Simulation summary

Compound & Symmetry & System & Method & Result & experimental value \\
\hline
FeScGe & P$\bar{6}$2m & - & DFT-r2SCAN & mean atomic volume 16 Å3/atom & - \\
MgBe2N2 & Fddd & - & DFT-PBE & formation energy from the elements -0.9 eV atom⁻¹ & - \\
FeMoB & Pnma & spin polarisation off & DFT-r2SCAN & compression modulus 329 GPa & - \\
PtMnAs & F$\bar{4}$3m & - & DFT-r2SCAN & net spin moment 1.4 Bohr magnetons per atom & - \\
MnFeB & Fmmm & - & DFT-r2SCAN & mean atomic volume 9 Å3/atom & - \\
Mn$_{2}$VSb$_{3}$ & R$\bar{3}$c & - & DFT-r2SCAN & mean atomic volume 22 Å3/atom & - \\
Cd2AlPN4 & I-4 & - & r2SCANh & net spin moment 0.0 Bohr magnetons per atom & - \\
CsFeRuAs2 & P4/nmm & - & DFT-PBE & formation energy from the elements -0.3 eV atom⁻¹ & - \\
TaGdNaKO$_{5}$ & P4/nmm & - & DFT-r2SCAN & formation energy from the elements -3.0 eV atom⁻¹ & - \\
CoO$_{2}$H & P2$_{1}$2$_{1}$2$_{1}$ & - & r2SCAN+rVV10 & calculated bandgap energy 1.2 eV & - \\
half-Heusler TiFeTe & - & - & DFT-HSE06 & calculated smallest direct gap 2.63 eV & - \\
BeRh & P2$_{1}$3 & - & DFT-r2SCAN & mean atomic volume 11 Å3/atom & - \\
PdK$_{2}$Te$_{2}$ & Immm & temperature: 300 & PET-OMAD, anharmonic (SCPH), static frequency at 300 K, on a structure that the potential relaxed and DFT didn't & static frequency of the lowest Γ-point optical phonon at 300 K from SCPH with a machine-learned potential 48 cm^-1 & - \\
cubic ReO3 & Pm-3m & - & DFT-r2SCAN & formation energy from the elements -1.8 eV atom⁻¹ & formation enthalpy = -605 kJ/mol (298 K) \\
CrMnO$_{3}$ & Cc & - & r2SCAN+U & calculated bandgap energy 1.1 eV & - \\
K$_{6}$Po$_{2}$Te & I4/mmm & - & r2SCAN+rVV10 & mean atomic volume 47 Å3/atom & - \\
BeSrSiO$_{4}$ & P6$_{3}$ & - & DFT-PBE & net spin moment 0.0 Bohr magnetons per atom & - \\
VMnKO$_{4}$ & P2$_{1}$/c & - & r2SCAN+U & ρ 3.04 g/cm3; energy relative to competing phases 12 meV/atom & - \\
ZrLi$_{2}$N$_{2}$ & P$\bar{3}$m1 & - & a fit to the RPA's screening (on r2SCAN's bands) & inverse screening radius 1.38 Å⁻¹ & - \\
PbPdCa$_{2}$ & Fm$\bar{3}$m & - & DFT-PBE & formation energy from the elements -0.5 eV atom⁻¹ & - \\
Fe$_{4}$BaRbAs$_{4}$ & P4/mmm & - & DFT-r2SCAN & max. atomic moment 2.93 μ_B; magnetization 0.00 T; magnitude of the spin polarization at the Fermi level 0.0 %; ferromagnetic stabilization energy relative to the lowest competing magnetic order -276 meV per magnetic atom & - \\
FeCuYBaO$_{5}$ & P4/nmm & - & DFT-r2SCAN & ρ 6.19 g/cm3; energy relative to competing phases -3 meV/atom; cohesive energy 5.65 eV atom⁻¹ & - \\
Th4Pa3Rh3 & P63mc & - & DFT-r2SCAN & shear modulus 26.9 GPa; Young's modulus 73.4 GPa & - \\
Fe$_{2}$KO$_{3}$ & P2$_{1}$/m & - & r2SCAN+U & mean atomic volume 12 Å3/atom & - \\